First-principles data

* NiCuSi [P2₁/m]: r2SCAN meta-GGA avg. Bader charge (Ni) -0.32 e, avg. Bader charge (Cu) 0.00 e, avg. Bader charge (Si) 0.32 e